When an O atom (bonded to 1 In and 3 Ga at 1.84 to 2.61 Å) in amorphous InGaZnO_x (In/Ga/Zn molar ratio 1/4/1) (sample 6, generated by quenching, no defect introduced) is calculated with LAK on r²SCAN geometries (remark: such values missed their lab check; a learned potential made the glass), the quadrupole coupling C_Q of ¹⁷O is 2.97 MHz.

We ran HSE06 on r²SCAN geometries on an O atom (bonded to 1 In and 2 Ga; 3.88 Å from the defect) at an O vacancy (charge +2; the missing O was bonded to 4 In; nearest metals In at 2.0 Å, In at 2.3 Å, In at 2.3 Å, In at 2.4 Å and Ga at 3.8 Å) in amorphous InGaZnO_x (In/Ga/Zn molar ratio 2/3/1) (remark: such values missed their lab check; a learned potential made the glass; includes a lasting rearrangement of the glass) and found that its quadrupole coupling C_Q of ¹⁷O is 5.66 MHz.

When an O atom (of a hydroxyl; neighbours Ga at 1.96 Å (which has 5 O), Ga at 2.28 Å (5 O), In at 2.28 Å (6 O); H at 0.990 Å; 0.99 Å from the defect) at interstitial H (charge +1; as a hydroxyl; nearest metals Ga at 2.4 Å, In at 2.6 Å, Ga at 2.7 Å, In at 2.7 Å and Ga at 2.8 Å) in amorphous ternary oxide containing indium and gallium in a mole ratio of 2 to 1 is calculated with r²SCAN (remark: such values missed their lab check; a learned potential made the glass), the quadrupole coupling C_Q of ¹⁷O is -4.47 MHz and the field-gradient asymmetry η is 0.56.

When an O atom (bonded to 1 Ga and 3 Zn at 1.88 to 2.04 Å) in amorphous ternary oxide containing gallium and zinc in a mole ratio of 1 to 2 (sample 6, generated by quenching, no defect introduced) is calculated with r²SCAN with semicore states (remark: such values missed their lab check; a learned potential made the glass), the quadrupole coupling C_Q of ¹⁷O is -2.87 MHz.

We ran HSE06 on r²SCAN geometries on an O atom (bonded to 3 Ga; 3.71 Å from the defect) at interstitial H (charge -1; as a hydroxyl; nearest metals Zn at 2.2 Å, Ga at 2.6 Å, Ga at 2.7 Å, Ga at 2.8 Å and Ga at 2.9 Å) in amorphous ternary oxide containing gallium and zinc in a mole ratio of 5 to 1 (remark: such values missed their lab check; a learned potential made the glass; metals trap two of the electrons; includes a lasting rearrangement of the glass) and found that its quadrupole coupling C_Q of ¹⁷O is 4.31 MHz.

When an O atom (bonded to 2 Ga and 1 Zn; to 1 In, 2 Ga and 1 Zn without the defect; 3.20 Å from the defect) at an O vacancy with one H 2.4 Å away (charge -1; as H on metal; the missing O was bonded to 2 In, 1 Ga and 1 Zn; the metals nearest to the vacant site are In at 1.7 Å, Ga at 1.9 Å, Zn at 2.3 Å, In at 2.6 Å and Zn at 3.4 Å) in amorphous InGaZnO_x (In/Ga/Zn molar ratio 1/3/6) is calculated with r²SCAN (remark: such values missed their lab check; a learned potential made the glass; it may ionize in a larger cell; metals trap two of the electrons, and in HSE06 such forms are almost never as stable as charge +1), the quadrupole coupling C_Q of ¹⁷O is 4.48 MHz and the field-gradient asymmetry η is 0.22.

When an O atom (bonded to 3 Ga; 2.88 Å from the defect) at interstitial H (charge -1; as H on metal; nearest metals Ga at 1.6 Å, Ga at 3.3 Å, Ga at 3.4 Å, Ga at 3.5 Å and Ga at 3.5 Å) in amorphous ternary oxide containing gallium and zinc in a mole ratio of 2 to 1 is calculated with LAK on r²SCAN geometries (remark: such values missed their lab check; a learned potential made the glass; usually not the lowest form at this charge), the quadrupole coupling C_Q of ¹⁷O is 5.08 MHz.

When an O atom (bonded to 3 In; 3.40 Å from the defect) at an O vacancy holding two H (charge 0; as two H on metals; the missing O was bonded to 2 In and 1 Zn; nearest metals Zn at 2.0 Å, In at 2.2 Å, In at 2.5 Å, Zn at 2.7 Å and In at 3.5 Å) in amorphous ternary oxide containing indium and zinc in a mole ratio of 5 to 1 is calculated with HSE06 on r²SCAN geometries (remark: such values missed their lab check; a learned potential made the glass; includes a lasting rearrangement of the glass), the quadrupole coupling C_Q of ¹⁷O is -3.82 MHz.